Computed values

AgCuVO4 (space group Pnma)
functional: r²SCAN
shortest V–O bond length: 1.68 Å
shortest Cu–O bond length: 1.92 Å
shortest Ag–O bond length: 2.29 Å

RhThSb (space group F-43m)
functional: HSE06
high-frequency dielectric constant: 16.0
refractive index: 4.00
birefringence: 0.000
sub-gap reflectivity R: 0.360
αel: 14.8 Å³ per formula unit

Ag5VO4F2 (space group Amm2)
functional: r²SCAN
Fröhlich coupling constant α for electrons: 3.00
polaron binding energy for electrons: 107 meV
electron polaron mass: 3.1 mₑ
valence-band Fröhlich constant: 4.46
hole polaron binding energy: 156 meV
mean energy of the longitudinal polar phonons: 34 meV

BiAg2LaO2Se2 (space group P4mm)
functional: r2SCAN+SOC
remark: The undoped crystal's own electrons and holes change the coefficient by 10 μV/K or more up to 10¹⁸ per cm³ at 600 K and up to 10²⁰ at 900 K, and the second set's often at heavier doping and lower temperature too. Those values, of which some even have their sign reversed, hang on the gap, and on giving electrons and holes the same relaxation time. r2SCAN usually makes a gap too narrow. HSE06 gives these bands a gap of 0.92 eV
300 K thermoelectric power (TEP) without doping: -553 uV/K
600 K thermoelectric power (TEP) without doping: -301 uV/K
900 K thermoelectric power (TEP) without doping: -215 uV/K

Ag5B2F12 (space group P-1)
functional: r²SCAN
calculated band gap: 0.79 eV

CaSiAs2 (space group I-42d)
functional: HSE06
high-frequency dielectric constant: 9.20
refractive index: 3.03
birefringence: 0.115
sub-gap reflectivity R: 0.254
αel: 16.9 Å³ per formula unit

Fe2CoGe (space group F-43m), Co 2p core level, reference: CoTe2, in space group 164
functional: r²SCAN
EB referred to the Fermi level: 778.17 eV
core-level shift (CLS): 0.11 eV
core-level shift excluding final-state screening: 0.41 eV
screening contribution to ΔEB: -0.30 eV

LAMOX (La2Mo2O9) (space group P1), electron carriers
functional: r2SCAN+SOC
remark: The electrons are so heavy that they may hop rather than move in bands, which the calculation assumes
thermopower at 300 K for a doping level of 1e+18 cm⁻³: -699 uV/K
thermopower at 300 K for a doping level of 1e+19 cm⁻³: -501 uV/K
thermopower at 300 K for a doping level of 1e+20 cm⁻³: -303 uV/K
thermopower at 300 K for a doping level of 1e+21 cm⁻³: -106 uV/K

half-Heusler RuTaSb
functional: r²SCAN
average linear thermal expansion coefficient at 300 K: 5.7 10⁻⁶/K
mean αL (300–1000 K): 6.0 10⁻⁶/K
fully quasi-harmonic thermal expansion coefficient at 300 K: 5.9 10⁻⁶/K
Grüneisen parameter γ at 300 K: 1.63
thermal pressure coefficient at 300 K: 3.3 MPa/K
zero-point lattice expansion ΔV/V: 0.23 % of volume

LaSb5O12 (space group R-3m)
functional: r²SCAN
La root mean square displacement (1D RMSD) at 0 K: 0.034 Å
Sb root mean square displacement (1D RMSD) at 0 K: 0.031 Å
O root mean square displacement (1D RMSD) at 0 K: 0.057 Å

LaOS (space group Cmce), at 600 K
functional: r²SCAN
50% quantile of the κL-weighted phonon frequency distribution for a 100 nm grain size: 76 cm⁻¹
90% quantile of the κL-weighted phonon frequency distribution for a 100 nm grain size: 323 cm⁻¹

Ga2CoSe4 (space group I-4)
functional: r²SCAN
vibrational Helmholtz free energy at 50 K: 30 meV/atom
vibrational Helmholtz free energy at 100 K: 25 meV/atom
vibrational Helmholtz free energy at 200 K: 5 meV/atom
vibrational Helmholtz free energy at 298 K: -26 meV/atom
vibrational Helmholtz free energy at 600 K: -165 meV/atom
vibrational Helmholtz free energy at 1000 K: -409 meV/atom

2H-copper scandium oxide
functional: r²SCAN
static dielectric constant: 12.5

Sn2SiS4 (space group P21/c), electrons
functional: r2SCAN+SOC
thermopower at 900 K for a doping level of 1e+18 cm⁻³: -710 uV/K
thermopower at 900 K for a doping level of 1e+19 cm⁻³: -511 uV/K
thermopower at 900 K for a doping level of 1e+20 cm⁻³: -313 uV/K
thermopower at 900 K for a doping level of 1e+21 cm⁻³: -118 uV/K

Ca2LiSiN3 (space group P2_1/c), 300 K
functional: r²SCAN
phonon thermal conductivity along the a axis: 2.6 W m⁻¹ K⁻¹
lattice thermal conductivity along the b axis: 3.3 W m⁻¹ K⁻¹
lattice thermal conductivity along the c axis: 4.5 W m⁻¹ K⁻¹

WCu2O4 (space group P-1), hole carriers
functional: r2SCAN+SOC
remark: The undoped crystal's own electrons and holes change the coefficient by 10 μV/K or more up to 10¹⁹ per cm³ at 900 K, and the second set's often at heavier doping and lower temperature too. Those values, of which some even have their sign reversed, hang on the gap, and on giving electrons and holes the same relaxation time. r2SCAN usually makes a gap too narrow. HSE06 gives these bands a gap of 2.29 eV; The holes are so heavy that they may hop rather than move in bands, which the calculation assumes
(S²σ/τ)_max at T = 300 K: 4.6 ×10¹⁰ W/(m K² s)
(S²σ/τ)_max at T = 600 K: 4.3 ×10¹⁰ W/(m K² s)
(S²σ/τ)_max at T = 900 K: 4.4 ×10¹⁰ W/(m K² s)